DFT results

one-shot HSE06 on r2SCAN+rVV10 orbitals and geometries gives an unsupported (100) nanosheet comprising 6 cationic layers of orthorhombic Pca21-Hf<sub>0.5</sub>Zr<sub>0.5</sub>O<sub>2</sub> (polar c axis, alternate Hf and Zr layers, 1 × 2 in-plane cell, bare surfaces, 2 Dy-for-Hf substitution and 1 O vacancy per 51 Å² cell, dopants in the next-to-outermost cation plane at the face that had the lower vacuum level before doping) (remark: not checked against measurements; the doped film is only metastable) a solution energy (taking up bixbyite Dy2O3 and giving off monoclinic HfO2) of 0.521 eV per Dy.
one-shot HSE06 on r2SCAN+rVV10 orbitals and geometries gives an isolated slab of 6 cation layers cleaved from bulk rutile TiO<sub>2</sub> (P42/mnm) along the (110) plane (2×1, no adsorbates, 2 Dy_Ti + 1 V_O / 38 Å², dopants in the outermost cation layer) (remark: not checked against measurements; includes a lasting rearrangement of the host) a solution energy (taking up bixbyite Dy2O3 and giving off rutile TiO2) of 0.328 eV per Dy.
r2SCAN+rVV10 gives a free-standing (-111) film of 6 cation layers cut from monoclinic (P21/c) ZrO2 (bare, doped with 2 Dy for Zr and 1 O vacancy per 44 Å² cell, dopants in the outermost cation layer) (remark: not checked against measurements) a solution energy (taking up bixbyite Dy2O3 and giving off monoclinic ZrO2) of -0.294 eV per Dy and a change on doping in the vacuum-level step (face near the dopants minus far face) of -0.98 eV.